Cl-for-Si substitution at the (011) twin boundary of MnP-structure NiSi, 1.51 solute atoms per nm² by RPBE (remark: not checked against measurements) => lowest segregation energy relative to the same kind of site in bulk NiSi (negative if bound) -0.32 eV
ferroelectric LiTaO3, B substitutional on O, with the pure elements as reservoirs by r2SCAN with HSE06 band edges (remark: an unsure finite-size correction; not checked against measurements) => formation energy with the Fermi level at midgap 1.17 eV, most stable charge state with the Fermi level at midgap 5 e
hexagonal Ti2P (space group P-62m, No. 189), r2SCAN structure by DFT (r2SCAN) => vF (Fermi-surface average) 2.13 ×10⁵ m/s
amorphous InGaZnO4 of low density (5.53 g/cm³), O atom (bonded to 1 In, 1 Ga and 2 Zn; 2.64 Å from the defect) at an O vacancy holding one H (charge +1; as H on metal; the missing O was bonded to 1 Ga and 3 Zn; nearest metals Ga at 1.9 Å, Zn at 2.1 Å, Zn at 2.7 Å, Zn at 3.3 Å and Zn at 3.4 Å) by LAK on r2SCAN geometries (remark: such values missed their lab check; a learned potential made the glass) => C_Q(¹⁷O) 1.63 MHz
first transition state in the aqueous cleavage of the Si-O bond of Si(OH)3-OH by NH2OH (by its O), 3 further explicit waters, etchant at 1 mol/L, associative path; at this point: Si-O forms by ωB97M-V/SMD//B3LYP-D4 => WBI(Si–O_leaving) 0.76, q_IAO(central Si) 1.89 e, intrinsic atomic orbital (IAO) charge of the departing oxygen -0.93 e, bond order (Wiberg) of the nascent Si–O bond 0.22
Σ3 (110) twist grain boundary in bcc W by LAK + Landauer transport (remark: the same calculation in r2SCAN missed its lab check) => resistance-area product 2.00 fΩ m², mean electron reflectivity 58.2 %, Landauer conductance per unit cross-sectional area 0.2916 ×10¹⁵ S/m²
HfO2 (Pca2₁), (111) film at -2% biaxial strain, uniform polarization reversal with oxygen crossing the cation planes, through Pbcm by r2SCAN+rVV10 (remark: this method missed its lab check; real films switch at far lower fields) => intrinsic Ec from the steepest slope of the path (forward) 16.5 MV/cm, intrinsic coercive field from the maximum slope of the switching path, backward 16.5 MV/cm
non-crystalline Ga2O3, O atom (bonded to 3 Ga; 3.11 Å from the defect) at an O vacancy holding two H (charge +2; as one H on metal and a hydroxyl; the missing O was bonded to 3 Ga; nearest metals Ga at 1.8 Å, Ga at 1.9 Å, Ga at 2.4 Å, Ga at 3.1 Å and Ga at 3.5 Å) by DFT (r2SCAN) (remark: such values missed their lab check; a learned potential made the glass) => C_Q(¹⁷O) 6.34 MHz, asymmetry ηQ of the quadrupole coupling tensor 0.01